Q: What does LDA+SOC give for Ge substituting for C in Si2C (I41/amd) (1 in 10)?
A: The substitution energy E_sub is 0.75 eV.

Q: What does HSE06 hybrid DFT give for a Sn atom occupying an Ir lattice site (Sn_Ir) in CuIrS2 (P2_1/m, No. 11) (1 in 8) (remark: doubtful: it includes the strain energy of another functional's geometry)?
A: The substitution energy E_sub is 1.29 eV.

Q: What does r2SCAN meta-GGA give for Ni substituting for Fe (site 4 of 4) in NbMo3Fe8 (P3m1) (1 in 24) (remark: doubtful)?
A: The substitution energy E_sub is -0.05 eV.

Task: estimate the r2SCAN+D4 result for a C atom occupying a N lattice site (C_N) in ThCdNAs (R-3m, No. 166) (1 in 8).
Answer: substitution energy E_sub 3.94 eV

Task: estimate the r2SCAN+rVV10 result for a Bi atom occupying a Se lattice site (Bi_Se) (site 2 of 2) in MoSeTe (Imm2, No. 44) (1 in 8).
Answer: substitution energy E_sub 2.18 eV

Task: estimate the HSE06 hybrid DFT result for Co substituting for Ni in PtPdNi2Si2 (P4mm) (1 in 8).
Answer: substitution energy E_sub 0.73 eV

Q: What does HSE06 hybrid DFT give for a Cl atom occupying a P lattice site (Cl_P) (7-fold site) in Sc2Ru12P7 (P-6, No. 174) (1 in 14)?
A: The substitution energy E_sub is 4.12 eV.

Task: estimate the SevenNet-0 (machine-learned potential) result for a Ta atom occupying a Nb lattice site (Ta_Nb) (site 2 of 3) in Nb3WSeTe7 (Cm, No. 8) (1 in 9) (remark: doubtful: it includes the strain energy of another functional's geometry).
Answer: substitution energy E_sub 0.29 eV

Task: estimate the rVV10 result for an Al atom occupying an In lattice site (Al_In) (site 5 of 5) in In5Ga3TeSe7 (P3m1, No. 156) (1 in 15).
Answer: substitution energy E_sub -0.57 eV

Q: What does DFT (PBEsol) give for Fe substituting for Al (next to 8 Al, 1 Cu, 2 Ti and 1 W) in Ti2WCuAl8 (Amm2) (1 in 24)?
A: The substitution energy E_sub is -0.07 eV.

Q: What does HSE06 hybrid DFT give for Mn substituting for Mg in Mg4Rh7As6 (Im-3m) (1 in 8)?
A: The substitution energy E_sub is 0.51 eV.

Q: What does r2SCAN meta-GGA give for Pd substituting for Pt in La6Ir2PtNi (R3) (1 in 4)?
A: The substitution energy E_sub is 0.90 eV.

Q: What does r2SCAN+SOC give for a Zn atom occupying a Pd lattice site (Zn_Pd) (site 2 of 3) in Zr3Pd4 (R-3, No. 148) (1 in 16) (remark: doubtful: it includes the strain energy of another functional's geometry)?
A: The substitution energy E_sub is 0.87 eV.

Task: estimate the HSE06 hybrid DFT result for a Ga atom occupying a Sb lattice site (Ga_Sb) in Hf4SbAs2P (P-6m2, No. 187) (1 in 4) (remark: doubtful).
Answer: substitution energy E_sub 0.99 eV

Q: What does HSE06 hybrid DFT give for a Ru atom occupying a Co lattice site (Ru_Co) (site 1 of 4) in Co4Si5 (P2_1/m, No. 11) (1 in 16)?
A: The substitution energy E_sub is -0.25 eV.

Q: What does r2SCAN+D3(BJ)-ATM+SOC give for a Sb atom occupying a Te lattice site (Sb_Te) (next to 1 Be and 3 Zn) in Be2HgZnTe4 (P3m1, No. 156) (1 in 16) (remark: doubtful: it includes the strain energy of another functional's geometry)?
A: The substitution energy E_sub is 1.24 eV.

Q: What does HSE06 hybrid DFT give for a N atom occupying an O lattice site (N_O) (site 3 of 4) in ordered Sn0.25Ge0.75O2 (P2/m, No. 10) (1 in 32)?
A: The substitution energy E_sub is 4.34 eV.

Task: estimate the BEEF-vdW result for a Rh atom occupying an Au lattice site (Rh_Au) in TiAu2 (I4/mmm, No. 139) (1 in 18) (remark: doubtful: it includes the strain energy of another functional's geometry).
Answer: substitution energy E_sub -0.78 eV

Task: estimate the WC result for a Bi atom occupying a Sn lattice site (Bi_Sn) (site 3 of 3) in Sr2MgPt2Sn3 (Cm, No. 8) (1 in 12) (remark: doubtful: it includes the strain energy of another functional's geometry).
Answer: substitution energy E_sub 0.52 eV

Q: What does optB88-vdW give for Si substituting for Ga (site 3 of 4) in Ga2AlAsSb2 (Pm) (1 in 8) (remark: doubtful: it includes the strain energy of another functional's geometry)?
A: The substitution energy E_sub is 1.15 eV.

Task: estimate the r2SCAN+rVV10 result for a Fe atom occupying an Ir lattice site (Fe_Ir) in ZnIrF6 (R-3, No. 148) (1 in 4) (remark: doubtful: it includes the strain energy of another functional's geometry).
Answer: substitution energy E_sub -3.41 eV

Task: estimate the r2SCAN+rVV10 result for a Rh atom occupying an Ir lattice site (Rh_Ir) in Y2Ir3Zn (R-3m, No. 166) (1 in 12).
Answer: substitution energy E_sub -0.01 eV

Task: estimate the HSE06 hybrid DFT result for a Pb atom occupying a Sn lattice site (Pb_Sn) (next to 4 Ge) in Sn2Ge9Si (Cm, No. 8) (1 in 4).
Answer: substitution energy E_sub 0.64 eV

Q: What does r2SCAN meta-GGA give for a Gd atom occupying a La lattice site (Gd_La) in Mg2LaPd2 (I4/mmm, No. 139) (1 in 5)?
A: The substitution energy E_sub is 0.30 eV.

Q: What does HSE06 hybrid DFT give for a Cd atom occupying an Y lattice site (Cd_Y) in M'-YTaO4 (P2/c, No. 13) (1 in 4) (remark: doubtful: it includes the strain energy of another functional's geometry)?
A: The substitution energy E_sub is 9.94 eV.

Q: What does HSE06 hybrid DFT give for a Ge atom occupying a Si lattice site (Ge_Si) in β-KSiH3 (Pnma, No. 62) (1 in 8)?
A: The substitution energy E_sub is 0.05 eV.

Q: What does r2SCAN meta-GGA give for a H atom occupying an O lattice site (H_O) in Zn2SiO4 phase II (1 in 16)?
A: The substitution energy E_sub is 5.91 eV.

Q: What does HSE06 hybrid DFT give for a Cd atom occupying a Cu lattice site (Cd_Cu) (next to 8 Au and 4 Zn) in Au4Cu3Zn (C2/m, No. 12) (1 in 12)?
A: The substitution energy E_sub is 0.11 eV.

Q: What does HSE06+D3(BJ) give for a Te atom occupying an I lattice site (Te_I) (site 3 of 4) in HgI2Cl (P1, No. 1) (1 in 16) (remark: doubtful: it includes the strain energy of another functional's geometry)?
A: The substitution energy E_sub is 1.58 eV.

Q: What does MACE-MPA-0 (machine-learned potential) give for an In atom occupying a Zn lattice site (In_Zn) (site 2 of 2) in ordered Cd0.4Zn0.6S (C2, No. 5) (1 in 9)?
A: The substitution energy E_sub is 0.80 eV.

Q: What does DFT (PBEsol) give for an Al atom occupying a Ga lattice site (Al_Ga) in Ca3Ag3Ga (P-1, No. 2) (1 in 4)?
A: The substitution energy E_sub is 0.28 eV.

Q: What does SCAN+rVV10 give for an Al atom occupying a C lattice site (Al_C) (site 3 of 4) in AgC4NH3I (P-1, No. 2) (1 in 16) (remark: doubtful: it includes the strain energy of another functional's geometry)?
A: The substitution energy E_sub is 1.48 eV.